rhombohedral Ti2CO (space group R-3m, no. 166) by MACE-MPA-0 (machine-learned potential) -> C44 100.6 GPa, VRH Poisson's ratio 0.266, polycrystalline P-wave velocity 8.531 km/s, transverse elastic wave velocity in the polycrystal 4.814 km/s, Debye temperature from elastic constants 737.2 K